DFT results

formula, symmetry, system, functional, remark, result, expt.
CdCu2Sr2O2Se2, #139, lattice parameters set to Sr2Cu2ZnO2Se2 values, PBEsol, -, density of states within about 0.2 eV of the Fermi level 0.034 states/eV per atom; shear modulus (Hill average) 38.57 GPa; Young's modulus (Hill average) 103.9 GPa; elastic constant C11 263.4 GPa; elastic constant C12 104.6 GPa; elastic constant C13 65.30 GPa, -
HgPb4Te5, #139, under biaxial strain of +2% in the (001) plane, PBEsol, "doubtful: the average over energy may be far from the value at the Fermi level itself, and can even change the other way", density of states within about 0.2 eV of the Fermi level 0.193 states/eV per atom, -
Ga2Zr3, #127, -, PBEsol, -, density of states within about 0.2 eV of the Fermi level 1.080 states/eV per atom, -
triiron aluminide, #139, "-3% (001) biaxial strain, out-of-plane dimension fixed", OFR2, -, density of states within about 0.2 eV of the Fermi level 0.882 states/eV per atom; spin polarisation near the Fermi level -30.95 %; largest spin moment on one atom 2.277 μB, "unstrained Fe3Al (bcc, CsCl superlattice): ordered moment 1.46 μB (for Fe, Fe I site)"
Ga4N2AsSb, #115, -, PBEsol, -, density of states within about 0.2 eV of the Fermi level 0.263 states/eV per atom, -
Ni2PdPtMn2, #123, P = 4 GPa, vdW-DF-cx, -, density of states within about 0.2 eV of the Fermi level 1.074 states/eV per atom; spin polarisation near the Fermi level -8.48 %; largest spin moment on one atom 3.447 μB, -
AlRu2Lu3, #123, under biaxial strain of -3.6% in the (001) plane, PBEsol, -, "density of states within about 0.2 eV of the Fermi level 0.525 states/eV per atom; energy relative to the unstrained cell 28.14 meV/atom; mean in-plane stress, positive in tension -6.492 GPa", -
SnIn2La6Ge, #22, -, r²SCAN+SOC, -, density of states within about 0.2 eV of the Fermi level 0.779 states/eV per atom, -
IrSr6O, #162, under uniaxial strain of +0.8% in the [0001] direction, vdW-DF3-opt2, -, density of states within about 0.2 eV of the Fermi level 0.669 states/eV per atom, -
Cd2GeSiAs4, I-42m, -, PBEsol, -, density of states within about 0.2 eV of the Fermi level 0.179 states/eV per atom, -
SmKS2, #166, -, PBEsol+SOC, -, "density of states within about 0.2 eV of the Fermi level 1.947 states/eV per atom; largest spin moment on one atom 5.099 μB; largest orbital moment on one atom, in size 2.007 μB", -
Al5Cu3NiRh, #99, -, PBEsol, -, density of states within about 0.2 eV of the Fermi level 0.311 states/eV per atom, -
B2 nickel monoaluminide, #221, -, LDA, -, density of states within about 0.2 eV of the Fermi level 0.398 states/eV per atom; mean Fermi velocity 7.561 10⁵ m/s, -
ScS4, #124, -, HSE06, doubtful, density of states within about 0.2 eV of the Fermi level 0.172 states/eV per atom, -
Sn4CuAuPd4, #6, under uniaxial strain of +3.6% in the [010] direction, HSE06, -, "density of states within about 0.2 eV of the Fermi level 0.263 states/eV per atom; uniaxial stress, positive in tension 3.771 GPa", -
Ga3In2N2Sb3, #160, -, GAM, -, density of states within about 0.2 eV of the Fermi level 0.203 states/eV per atom, -
AlGaTe2, #140, lattice parameters set to GaAlSe2 values, r2SCAN, -, density of states within about 0.2 eV of the Fermi level 0.025 states/eV per atom, -
B20 AlPt, -, under uniaxial strain of +1% in the [110] direction, vdW-DF3-opt1, -, density of states within about 0.2 eV of the Fermi level 0.214 states/eV per atom, -
Ni2Mn3Cr, #38, under biaxial strain of +2.4% in the (001) plane, rMS-RPBEl, -, "density of states within about 0.2 eV of the Fermi level 1.346 states/eV per atom; energy relative to the unstrained cell 16.98 meV/atom; mean in-plane stress, positive in tension 10.67 GPa", -
Cu2PtSc, #123, -, AM05, -, density of states within about 0.2 eV of the Fermi level 0.631 states/eV per atom; mean Fermi velocity 4.287 10⁵ m/s, -
InCaF6, #225, under biaxial strain of -3% in the (001) plane, r2SCAN, "doubtful: the average over energy may be far from the value at the Fermi level itself, and can even change the other way", density of states within about 0.2 eV of the Fermi level 1.796 states/eV per atom, -
NiPtBa2O6, #148, lattice parameters set to Sr2PtNiO6 values, r2SCAN, doubtful, density of states within about 0.2 eV of the Fermi level 0.931 states/eV per atom; spin polarisation near the Fermi level 13.48 %; largest spin moment on one atom 1.603 μB, -
CaSiSe3, Pm-3m, -, r²SCAN+D3(BJ)-ATM, -, density of states within about 0.2 eV of the Fermi level 0.411 states/eV per atom, -
V6NiBi2, P-62m, on the lattice of Ti6NiBi2, BEEF-vdW, -, density of states within about 0.2 eV of the Fermi level 1.443 states/eV per atom; largest spin moment on one atom 0.000 μB, -
Mo2Cu3Ni3, P-6m2, -, r2SCAN, -, density of states within about 0.2 eV of the Fermi level 1.242 states/eV per atom, -
Ti2Ir2Co2CdGa, P-4m2, -, PBEsol, -, density of states within about 0.2 eV of the Fermi level 0.396 states/eV per atom; shear modulus (Hill average) 81.60 GPa; Young's modulus (Hill average) 217.3 GPa; elastic constant C11 300.4 GPa; elastic constant C12 148.8 GPa; elastic constant C13 192.3 GPa, -
Pb4Sb2S, #139, -, r²SCAN+SOC, -, density of states within about 0.2 eV of the Fermi level 0.290 states/eV per atom, -
Sn2TiSe5Te, P3m1, -, r2SCAN, -, density of states within about 0.2 eV of the Fermi level 0.218 states/eV per atom, -
Nb2Se3, #11, under +1.5% shear between [001] and [010], MS-PBEl, -, density of states within about 0.2 eV of the Fermi level 0.467 states/eV per atom, -
Nb2S3Te, -, atomically thin sheet, r2SCAN, -, density of states within about 0.2 eV of the Fermi level 0.759 states/eV per atom, -
carbon dioxide, #225, -, LDA, -, density of states within about 0.2 eV of the Fermi level 0.584 states/eV per atom; mean Fermi velocity 4.242 10⁵ m/s; energy relative to the Pa-3 structure 3404 meV/atom, -
rutile tungsten dioxide, #136, -, r2SCAN, -, density of states within about 0.2 eV of the Fermi level 0.296 states/eV per atom, -